Calculated properties

Q: What does PBE give for a neutral aluminum interstitial (Alᵢ) in Al₃BN₄ (space group P4̄2m) (in-plane strain: +2.4% biaxial, plane: (001), cell size: 32 atoms, μi = μi(pure element)) (remark: doubtful: it includes the strain energy of another functional's geometry)?
A: The E_f is 5.11 eV.

Task: estimate the PBE result for neutral antisite hafnium on the zirconium sublattice (HfZr) in ordered Hf₀.₂Zr₀.₈O₂ (space group I4/m) (relative to the pure elements, supercell of 45 atoms) (remark: doubtful).
Answer: E_f -0.06 eV

Q: What does PBE give for neutral antisite tungsten on the selenium sublattice (WSe) in ordered W₀.₅Mo₀.₅S₁.₅Se₀.₅ (space group R3m) (relative to the pure elements, supercell of 24 atoms) (remark: doubtful: it includes the strain energy of another functional's geometry)?
A: The E_f is 5.59 eV.

Q: What does r²SCAN+SOC give for a neutral Mo vacancy in W2MoN3 (space group P-6m2) (under +2% of biaxial strain in the (0001) plane, 24-atom cell, from the pure elements) (remark: doubtful: it includes the strain energy of another functional's geometry)?
A: The E_f is -1.68 eV.

Q: What does LDA give for a neutral oxygen vacancy defect (VO) (site 4 of 8) in ordered AlTa₀.₅Nb₀.₅O₄ (space group Cm) (relative to the pure elements, supercell of 36 atoms) (remark: doubtful: it includes the strain energy of another functional's geometry)?
A: The E_f is 6.97 eV.

Task: estimate the r2SCAN result for a neutral lead vacancy defect (VPb) (site 6 of 6) in ordered PbSe₀.₅Te₀.₅ (space group P1) (relative to the pure elements, supercell of 24 atoms).
Answer: E_f 2.33 eV

Task: estimate the PBEsol+D3 result for neutral antisite indium on the gallium sublattice (InGa) (next to 3 As and 1 P) in In₂GaPAs₂ (space group P1) (relative to the pure elements, supercell of 24 atoms) (remark: doubtful: it includes the strain energy of another functional's geometry).
Answer: E_f 0.01 eV

Q: What does PET-OMat-S+D3(BJ) (machine-learned potential) give for a neutral gallium vacancy defect (VGa) (site 1 of 2) in Sc₃InGa₂N₆ (space group P3m1) (relative to the pure elements, supercell of 48 atoms)?
A: The E_f is 5.16 eV.